## trigonal Sn2NiF6 in P-3, spins ferromagnetic
HSE results
electron effective mass: 1.37 m₀

## tetragonal BaMg2P2 in I4/mmm
GGA-PBEsol results
electron effective mass: 0.28 m₀

## trigonal NaLiZnO2 in P3m1, -3.6% uniaxial strain along [0001], other dimensions held
HSE results
electron effective mass: 0.33 m₀

## β-triberyllium dinitride, +3% biaxial strain in the (0001) plane
rMS-RPBEl results
electron effective mass: 0.34 m₀

## RbTaP2O8 in C2/m, +0.5% uniaxial strain along [001]
r²SCAN results
remark: doubtful
electron effective mass: 1.33 m₀

## 1T-HfS2 in P-3m1, +2% uniaxial strain along [0001]
HSE12 results
electron effective mass: 0.58 m₀

## trigonal ZrPd2O6 in P-31m
MS2 results
remark: doubtful
electron effective mass: 0.87 m₀

## monoclinic C6H5N3OS in P21, at 6 GPa
rVV10 results
remark: doubtful
electron effective mass: 6.15 m₀

## kyanite (Al2SiO5) in P-1
r²SCAN results
electron effective mass: 0.42 m₀

## tetragonal K2CdTiO4 in I-4
GGA-PBEsol results
electron effective mass: 0.67 m₀

## SnPt2S3Se3 in P3m1, -2.4% biaxial strain in the (0001) plane
EV93 results
remark: doubtful
electron effective mass: 0.50 m₀

## trigonal thallium(I) nitrite (TlNO2) in P3121, -2.4% biaxial strain in the (0001) plane
SG4 results
electron effective mass: 0.94 m₀